When LuSeI in Pmmn is calculated with r2SCAN+rVV10, the enthalpy of formation is -1.85 eV/atom.
When the Zn–vacancy pair moving on the Al sublattice in Al₂O₃ in C2/m (θ-phase, 4- charge state) is calculated with DFT-r2SCAN (remark: The guest and the vacancy have formal charges of one sign, so they may repel, and be kept together only by the definition), the migration barrier along [0 1 0] is 2.16 eV, the highest transition state energy for dopant hopping is 1.70 eV, the upper limit of the migration energy within the (2 0 1̄) plane is 2.68 eV and the upper limit of the migration energy for three-dimensional diffusion is 3.02 eV.
We ran DFT-HSE06 on Si on As's site in TaRuAs in F-43m and found that its acceptor level (0/-) above E_v is 0.01 eV and its acceptor level (0/-) below E_c is 1.32 eV.
We ran DFT-HSE06 on Cu on V's site in Cu3VSe4 in P-43m (remark: further charges may be stable) and found that its acceptor level (0/-) above E_v is 0.41 eV, its acceptor level (0/-) below E_c is 1.33 eV, its double acceptor level (-/2-) above E_v is 1.30 eV and its double acceptor level (-/2-) below E_c is 0.43 eV.
We ran DFT-HSE06 on a Sc dopant on a Mg site in wurtzite MgTe and found that its donor level (+/0) above E_v is 2.31 eV and its donor level (+/0) below E_c is 1.07 eV.
When Al on Ca's site in CaAl4S7 in Pmn21 is calculated with DD-RSH-CAM, the donor level (+/0) above E_v is 2.80 eV, the donor level (+/0) below E_c is 2.70 eV, the acceptor level (0/-) above E_v is 3.56 eV and the acceptor level (0/-) below E_c is 1.94 eV.
We ran DFT-r2SCAN on a neutral Al vacancy in GaAl₂As₃ in Cc (site 4a at 0.0 0.25 0.5, Al-rich) and found that its E_form is 4.48 eV.
When a (101)-oriented Ti₂VPd surface in P4/mmm (outermost layer half a layer of V, subsurface Ti) is calculated with DFT-r2SCAN, the perpendicular relaxation of the outermost vanadium atoms away from the slab's central plane is -0.21 Å.
We ran r2SCAN with HSE06 band edges on a C dopant on an As site in BeAs₂ in C2/c (site 8f at 0.17 0.06 0.93, in the growth that favours it most) and found that its midgap formation energy is 2.19 eV.
When a Li dopant on a Ca site in Sr₂CaP₂ in Ibam is calculated with r2SCAN+rVV10 with HSE06 band edges, the transition level (+/-) above E_v is 0.44 eV and the transition level (+/-) below E_c is 1.52 eV.
We ran DFT-r2SCAN on the Bi_Y–Y_Bi double antisite in YBiO₃ in Pnma (charge: 0) and found that its close anti-site pair energy is 0.55 eV.
In experiments on SiC (cubic, F-43m), the ionisation energy is 7 eV (photoemission threshold). We ran DFT-HSE06 on a (101̄0)-oriented SiC surface in P6₃mc (outermost layer SiC (out of Si₅C₅), subsurface Si₄C₄ (out of Si₅C₅) and Si₆C₆, from the bulk band edges) and found that its ionization energy is 6.18 eV.
When a (010)-oriented MnGeO₄ surface in Cmmm (outermost layer O, subsurface MnGeO₂) is calculated with r2SCAN+U, the energy of filled surface states above the top of the valence band is 0.56 eV and the mean in-plane tensile surface stress is 1.9 N/m.
We ran DFT-r2SCAN on a (111)-oriented Zr₃SnO₈ surface in P4̄3m (outermost layer O, subsurface 3 O, from the bulk band edges) and found that its ionization energy is 7.57 eV.
We ran r2SCAN+rVV10 on the random-alloy phase of CdTe₀.₉Se₀.₁ in P6₃mc and found that its mean separation between nearest-neighbor cadmium and selenium atoms is 2.67 Å and its mean separation between nearest-neighbor cadmium and tellurium atoms is 2.82 Å.
We ran PBE0 on a Hf–C defect pair (Hf_Zr–C_O) in monoclinic ZrO₂ in P2₁/c (remark: C_O–Hf_Zr(+6) may not be converged) and found that its transition level (6+/4+) above E_v is 2.88 eV.
We ran r2SCAN+rVV10 with HSE06 band edges on Te vacancy in Cu3InTiTe4 in P21/m (site 2e at 0.53 0.25 0.53, in the growth that favours it most) (remark: By its imaginary polar vibration the perfect crystal would distort at 0 K, and these numbers are for the undistorted form) and found that its midgap formation energy is 1.52 eV.
We ran DFT-r2SCAN on a (100)-oriented FeCr₂S₄ surface in C2/m (outermost layer half a layer of Fe, subsurface 2 S) and found that its surface energy γ is 0.68 J m⁻².
When the (10-1) surface of TiS3 in P21/m (ending in half a plane of S over Ti, half a plane of S and S) is calculated with r2SCAN+rVV10, the surface energy γ is 0.38 J m⁻².
We ran DFT-r2SCAN on a Hf–Ga defect pair (Hf_Al–Ga_Al) in wurtzite AlN in P6₃mc and found that its binding energy (Ga_Al⁰ + Hf_Al⁺ ⇌ (Ga_Al–Hf_Al)⁺, energy cost of separating the pair) is 0.02 eV, its binding energy (Ga_Al⁰ + Hf_Al⁰ ⇌ (Ga_Al–Hf_Al)⁰, energy cost of separating the pair) is 0.01 eV and its binding energy (Ga_Al⁰ + Hf_Al⁻ ⇌ (Ga_Al–Hf_Al)⁻, energy cost of separating the pair) is 0.39 eV.
We ran DFT-r2SCAN on the (0001) surface of La7Pt3 in P63mc (ending in half a plane of La over 3 La and, on the other side, ending in half a plane of La over 3 Pt) and found that its mean surface energy γ is 0.87 J m⁻² and its average of the principal surface stresses (mean of both faces, tension positive) is 0.2 N/m.
When a H interstitial defect in chalcopyrite-type BeSiP₂ (in the growth that favours it most) is calculated with r2SCAN with HSE06 band edges, the midgap formation energy is 1.87 eV.
We ran r2SCAN+rVV10 with HSE06 band edges on an Al vacancy in AgCuAl₂Te₄ in I4̄ (site 2d at 0 0.5 0.75) (remark: further charges may be stable) and found that its number of unpaired electrons (q = -1) is 2, its number of unpaired electrons (q = -2) is 1 and its number of unpaired electrons (q = -3) is 0.00.
We ran DFT-r2SCAN on the (101) surface of CaMnFeP2 in I-4m2 (ending in Mn over P) and found that its workfunction is 3.82 eV.